First-principles data

Crystal  Symmetry  System  Functional  EA [eV]
kotoite-type cadmium orthoborate(001) surface  -  Cd termination above 2 O, from the bulk band edges  r2SCAN  3.1
CaCrF6(01-12) surface  R-3  F termination above 2 F, from the bulk band edges  HSE06  6.9
O8P2SrTi(20-1) surface  C2/c  a half-occupied layer of SrO2 termination above 2 O, from the bulk band edges  r2SCAN  4.8
BaF6MnZn(10-10) surface  P312  a half-occupied layer of BaF2 termination above Mn, from the bulk band edges  HSE06  1.8